Simulation summary

We ran PBEsol ΔSCF on r2SCAN+rVV10 geometries on a surface Zr atom (bonded to 3 O and 4 F; 2.3 Å below the surface's top heavy atom; one of 3 alike) of fluorinated monoclinic ZrO2(-111), with 18.0 F per nm² (remark: its lab check passed, but had no case like this; the surface is metastable, as it has a lower form; less sure for a transition metal in a compound) and found that its core-level Zr 3d5/2 binding-energy shift (relative to the substrate's own line) is 0.84 eV.